First-principles data

RPBE on r2SCAN geometries predicts that an excess Sn atom in non-crystalline Ni<sub>50</sub>Zr<sub>50</sub> (geometry-optimized from the largest cavities, site average) (remark: the same calculation in r2SCAN missed its lab check; a learned potential made the glass; some hops end in hardly any well; single hops understate the barrier to diffusion) has an energy barrier of the most facile single hop of 0.96 eV. r2SCAN+rVV10 predicts that a shorted capacitor of polar (Pca21) Hf0.5Zr0.5O2 (001) between Ti-ended TiN(111) electrodes (8 cation planes thick, ordered alloy, rock-salt TiN strained to fit the film, abrupt single-domain model, polarization counted from cubic fluorite, polarized from bottom to top, with one added H atom in the bottom electrode, one per 79 Å², neutral cell) (remark: not checked against measurements; the film became distorted at an interface) has a defect formation energy of the additional H, from H<sub>2</sub> at 0 K, without corrections of 1.97 eV, a Bader electron transfer ΔN (defect → bottom-electrode atoms) of -0.32, a Bader electron transfer from the defect to the top electrode atoms of -0.16, a Bader charge of the added H of -0.40 e and a depth of the added H past the electrode's first metal plane of 2.58 Å. rev-vdW-DF2 predicts that an ordered monolayer of the thiol C7H8S (R-SH → RS* + ½ H2, R = benzyl) on bare Mo(110) (remark: this kind of calculation missed its lab check) has a grafting density σ with minimum energy per molecule (σ = 3.58, 4.09 or 4.77) of 3.58 molecules/nm². PBEsol ΔSCF on r2SCAN geometries gives Rh on C's site in C [Fd-3m] (charge +1, atom: C with 3 C at 1.50 to 1.51 Å and 1 Rh at 1.82 Å, 1.8 Å from the defect) (remark: such values missed their lab check; one k-point can split like atoms by about 0.3 eV) a C 1s XPS chemical shift relative to the defect-free host of 0.33 eV. r2SCAN meta-GGA predicts that PtAl2 [Fm-3m] (fluorite-type structure, in shear on (110) along [1-10], other stresses relaxed) (remark: past the peak, where the crystal may have given way; past the first instability in r2SCAN) has a separation of the neighboring aluminum atoms pulled apart most when sheared to 43.8% strain of 3.417 Å. PBEsol ΔSCF on HSE06 geometries gives a Ga atom (bonded to 1 H at 1.83 Å and 4 N at 1.97 to 2.03 Å; bonded to the added H; 1.6 Å into the GaN from the interface at the N face (000-1) of GaN) at interstitial H (charge -1; 2.3 Å into the GaN from the interface at the N face (000-1) of GaN) in a stack of coherently strained Al<sub>0.25</sub>Ga<sub>0.75</sub>N on GaN(0001) (remark: atoms' shifts narrowly missed their lab check; one small model of the interface; the alloy is an ordered stand-in) a Ga 2p chemical shift relative to the same atom in the absence of the defect of -0.68 eV, an initial-state component of the Ga 2p CLS vs. the same atom in the defect-free cell of -0.65 eV and a core-hole screening contribution to the Ga 2p shift with respect to the same atom in the absence of the defect of -0.03 eV. PBEsol ΔSCF on HSE06 geometries predicts that an N atom (bonded to 3 Si at 1.75 to 1.78 Å; 2.4 Å from the defect's centre; 1.7 Å into the amorphous Si3N4 from the interface) at an N vacancy (charge +1; 1.6 Å into the amorphous Si3N4 from the interface) in a stack of Si3N4 on Si(001) (remark: atoms' shifts narrowly missed their lab check; one small model of the interface) has a N 1s core-level shift with respect to the mean binding energy in the interior of a-Si<sub>3</sub>N<sub>4</sub> without the defect of 0.20 eV, an initial-state contribution to the N 1s core-level shift relative to the mean line position inside defect-free amorphous Si<sub>3</sub>N<sub>4</sub> of 0.42 eV and a N 1s CLS, screening part (ref. mean line inside defect-free a-Si<sub>3</sub>N<sub>4</sub>) of -0.22 eV. HSE06 ΔSCF on r2SCAN+rVV10 geometries gives a Cl atom (bonded to Mo, and to Si of the surface) of intact adsorbed MoO2Cl2 on bare Si(100), with buckled dimers (p(2×2)) (coverage 0.85 per nm²) (remark: its lab check passed, but had no case like this; at best metastable, as a reacted form is lower) a Cl 2p3/2 core-level binding energy (CLBE, from the surface's pre-adsorption vacuum level, aligned to one measured peak) of 204.85 eV. rev-vdW-DF2 gives the RhCl adsorbate on the RhAl(110) slab with mixed Al–Rh termination and a pre-existing Cl adlayer of 4.0 atoms/nm² (in-plane cell area 1.01 nm²) a q<sub>ads</sub> (Bader) of -1.16 e, a ΔΦ (after minus before adsorption) of 0.31 eV and a highest unscaled harmonic adsorbate frequency ω<sub>max</sub> of 271 cm^-1. LAK on r2SCAN geometries predicts that F-43m GaAs with [Hg_Ga] = 1.4×10²¹ cm⁻³ (6.25% of Ga sites) (without spin-orbit coupling, periodic arrangement of neutral dopant atoms, undoped bulk r2SCAN cell dimensions) (remark: the same calculation in HSE06 missed its lab check) has a calculated energy gap change of the dopant-free host with an equal number of holes in a homogeneous neutralizing background of 0.001 eV, an increase in the absorption threshold energy on adding the same number of holes to the undoped host in jellium of 0.626 eV, a Drude effective mass of the pure host with as many valence-band holes on a homogeneous negative background of 0.456 m₀ and an unscreened plasmon energy of the undoped host at matched hole density in a homogeneous neutralizing background of 2.04 eV. LAK on r2SCAN geometries predicts that a Zn atom (bonded to 4 O; 2.35 Å from the defect) at interstitial H (charge -1; as H on metal; nearest metals Zn at 1.7 Å, Zn at 1.8 Å, Zn at 2.3 Å, Zn at 2.4 Å and Zn at 2.7 Å) in amorphous Ga-Zn mixed oxide with a molar Ga-to-Zn ratio of 1:1 (remark: such values missed their lab check; a learned potential made the glass; usually not the lowest form at this charge; includes a lasting rearrangement of the glass) has a ⁶⁷Zn quadrupole coupling constant (C_Q) of 26.1 MHz. PBEsol on HSE06 geometries gives the Mg–S complex (Mg<sub>Hf</sub>–S<sub>O</sub>) in baddeleyite-type hafnia (charge -1, spin 1/2, on the O site with 3 Hf at a mean 2.08 Å, about C1 symmetry, nucleus: Hf with 6 O at 2.09 to 2.22 Å and 1 S at 2.47 Å, 2.47 Å from the atom with the most spin) (remark: this charge is never the stable one; the isotropic part lacks core polarization) a ¹⁷⁷Hf Fermi contact hyperfine interaction of -11.2 MHz and a ¹⁷⁷Hf dipolar HFC A<sub>dip</sub> (A∥ = A<sub>iso</sub> + 2A_dip) of -0.44 MHz. r2SCAN+rVV10 + transition-state theory with a kT/h prefactor predicts that a trivalent carbon defect bonded to three silicon atoms near the interface of SiO<sub>2</sub> on the polar faces of 4H-SiC (0.8 Å into the 4H-SiC from interface 2, the C face, (000-1), of 4H-SiC against SiO2, total charge 0, reaction: C-H + NH3 → C-NH2 + H2) (remark: one path at one site in one model; not checked against measurements) has a lg(k<sub>f</sub>/s⁻¹), ZPE-corrected, at 125 °C of -46.0, a lg(k<sub>f</sub>/s⁻¹), ZPE-corrected, at 400 °C of -21.7, a zero-point-corrected log10 of the reverse reaction rate in s⁻¹ at 125 °C of -28.4 and a zero-point-corrected log10 of the reverse reaction rate in s⁻¹ at 400 °C of -11.3. PBEsol + Kubo-Greenwood predicts that a random distribution of In on the Si sublattice of TiSi<sub>2</sub> (titanium disilicide) [Fddd] (2.9 defects per 100 lattice sites, i.e. 4% of the Si sublattice, static lattice, directionally averaged) has a residual resistivity ρ<sub>0</sub> of 18.0 μΩ-cm and a residual electrical resistivity normalized by defect concentration of 6.3 μΩ cm per % of sites. r2SCAN-D4/SMD//B3LYP-D4 predicts that the aqueous cleavage of the Si-O bond of Si(OH)2F-OSi(OH)3 (a cluster model of SiO2) by HF2⁻ (no further explicit waters, etchant at 1 mol/L, associative path) (remark: this method missed its lab check; the change with temperature is unreliable; with so few waters the barrier may be far off) has a log₁₀(k<sub>TST</sub>/s⁻¹) per bond (80 °C, [etchant] = 1 M) of 7.3. HSE06 hybrid DFT gives the Ta–O complex (Ta<sub>Zr</sub>–O<sub>i</sub>) in monoclinic zirconium dioxide [P2<sub>1</sub>/c] (charge 0, spin 1/2, about C1 symmetry, nucleus: O with 2 O at 2.03 to 2.30 Å and 3 Zr at 2.11 to 2.38 Å, part of the defect and with the most spin) (remark: this charge is never the stable one) an oxygen-17 hyperfine interaction tensor eigenvalue closest to zero of 35.8 MHz, a ¹⁷O principal hyperfine coupling constant (middle by magnitude) of 36.4 MHz, a ¹⁷O principal hyperfine coupling constant (largest in magnitude) of -249 MHz and a core-polarization contribution to the ¹⁷O isotropic hyperfine coupling constant of 83.3 MHz. RPBE//rev-vdW-DF2 predicts that the surface step TiBr<sub>4</sub>* + SiI<sub>3</sub>* → TiBr<sub>3</sub>* + SiBrI<sub>3</sub>* at the Si-terminated (210) surface of TiSi (axes b < c < a) (remark: an adsorbate has partly split; close to its periodic image, so may depend on the cell's size) has a barrier height from the separately adsorbed reactants of 0.88 eV. B3LYP-D4/C-PCM predicts that MoO<sub>2</sub>(OH)–OMoO<sub>2</sub>OH + H2O (aqueous Mo–O cleavage, MoO<sub>3</sub> cluster model) (no extra explicit H2O, [etchant] = 1 M, hydrolytic pathway) (remark: this method missed its lab check; the metal has fewer neighbors than in many solids, so may react far more easily than its film; the metal may hold too few waters; ωB97M-V's barriers on metals are below measured ones; forms with a further bridge, which can be much lower, were left out) has a ΔG at 25 °C from the lower to the upper of the two points defining the ωB97M-V barrier of 41.1 kJ/mol. harmonic transition-state theory on rev-vdW-DF2 predicts that the reaction Mo((CH3)3CN)2(N(CH3)2)2* → Mo(CH3C(CH2)(CH3)N)((CH3)3CN)(N(CH3)2)2* + H* on Si-terminated tetragonal MoSi2(112) precovered with 3.6 I per nm² (in-plane cell area 1.65 nm²) (remark: this method missed its lab check on clean surfaces' barriers; the barrier may be too high, as the path starts above the reactants' lowest state; may be too fast, as any rise to the separated fragments isn't counted) has a base-10 logarithm of the forward reaction rate constant in s⁻¹ at 200 °C of -6.2, a base-10 logarithm of the forward reaction rate constant in s⁻¹ at 300 °C of -2.8 and a base-10 logarithm of the forward reaction rate constant in s⁻¹ at 400 °C of -0.4. RPBE//r2SCAN+rVV10 predicts that the etch step NF3(g) → F (on 2 Zn) + NF2 (on 1 O) (NF3 breaking its N-F bond) on amorphous InGaZnO<sub>4</sub> with no adsorbates or capping groups (simulation cell of 1.16 nm²) (remark: not checked against measurements; one patch of a glass that a learned potential made) has an E<sub>a</sub> (from the adsorbed state) of 0.22 eV, a barrier height relative to the separated reactants of 0.36 eV, a reverse barrier of 1.76 eV and an overall barrier height (largest energy of any state relative to any preceding state) of 0.36 eV. harmonic transition-state theory on RPBE//rev-vdW-DF2 predicts that the reaction Ni(tmeda)Cl2* → NiCl2* + tmeda* on Al/Ni-terminated NiAl(110) precovered with 21.9 Ni per nm² (1.64 nm² cell, tmeda: tetramethylethylenediamine) (remark: may include the slab's own magnetism; the path may rise further; only an estimate, as no saddle converged; may be too fast, as any rise to the separated fragments isn't counted; may be bound too weakly, as this method favours another spin) has a log10 of the reactive uptake coefficient per gas-surface collision at T = 300 °C of 0.0. HSE06 hybrid DFT predicts that Ge on Al's site next to interstitial N in wurtzite AlN [P63mc] (charge +1, spin 1/2, about Cs symmetry, nucleus: Ge with 4 N at 1.83 to 1.86 Å, part of the defect, 1.83 Å from the atom with the most spin) (remark: the isotropic part lacks core polarization) has a ⁷³Ge hyperfine principal value A<sub>1</sub> (ordered by increasing magnitude) of 12.5 MHz, an intermediate-magnitude principal value of the ⁷³Ge hyperfine tensor of 12.5 MHz and a germanium-73 hyperfine interaction along the principal axis of strongest coupling of 14.0 MHz. rev-vdW-DF2 predicts that a 6-layer stack of BN in Ab Bc Ca Ab Ca Bc stacking (stacking listed bottom to top, anions in uppercase) (remark: not checked against measurements) has a VBM relative to the vacuum level above of -5.897 eV and a conduction band minimum relative to the top vacuum level of -1.945 eV. rev-vdW-DF2 predicts that an ordered monolayer of the alkyne C12H5F17 (R-C≡CH → RCC* + ½ H2, R = 1H,1H,2H,2H-perfluorodecyl) on bare Ta(110) (2.61 molecules per nm², 1 per cell) (remark: this kind of calculation missed its lab check; such changes were mostly too negative) has a work function change upon coating of -0.08 eV.